## ordered GaTe0.5Se0.5 (space group P-3m1), -3.6% uniaxial deformation along [0001], cell otherwise fixed
PBE+D3(BJ) results
wavenumber of the lowest-lying optical phonon at the Brillouin zone centre (negative if imaginary): 26.13 cm⁻¹

## BiTeCl (space group P63mc), under uniaxial strain of +1.5% in the [0001] direction
LDA results
wavenumber of the lowest-lying optical phonon at the Brillouin zone centre (negative if imaginary): 20.69 cm⁻¹

## ordered In0.8Ga0.2Bi (space group I-4m2)
PBE results
wavenumber of the lowest-lying optical phonon at the Brillouin zone centre (negative if imaginary): 21.87 cm⁻¹

## CsTlI2 (space group P-3m1)
SCAN results
wavenumber of the lowest-lying optical phonon at the Brillouin zone centre (negative if imaginary): 29.65 cm⁻¹

## ZnO, under uniaxial strain of +2% in the [1-100] direction
PW91 results
wavenumber of the lowest-lying optical phonon at the Brillouin zone centre (negative if imaginary): 94.57 cm⁻¹

## HfPtS4 (space group P2/m)
SevenNet-0+D3(BJ) (machine-learned potential) results
wavenumber of the lowest-lying optical phonon at the Brillouin zone centre (negative if imaginary): 42.49 cm⁻¹

## TiS2 (space group P-3m1)
LDA results
wavenumber of the lowest-lying optical phonon at the Brillouin zone centre (negative if imaginary): 197.2 cm⁻¹

## Mn5ZnO8 (space group F-43m)
MACE-MPA-0 (machine-learned potential) results
wavenumber of the lowest-lying optical phonon at the Brillouin zone centre (negative if imaginary): -310.2 cm⁻¹